Calculated properties

Formula, Symmetry, System, Method, E_surf [J/m²]
Ba2NH, R-3m, "(0001) surface, ending in half a plane of H over Ba", r2SCAN, 0.48
Y2MoO6, C2/c, "(100) surface, ending in O over O and Y", r2SCAN, 1.06